{"formula": "Cr₄Zn₂CAs", "sg": "No. 164", "xc": "HSE06 hybrid DFT", "average DOS within approximately ±0.2 eV of the Fermi level [states/eV per atom]": 0.340, "spin polarisation near the Fermi level [%]": -23.66, "largest on-site spin moment [μ_B]": 3.896}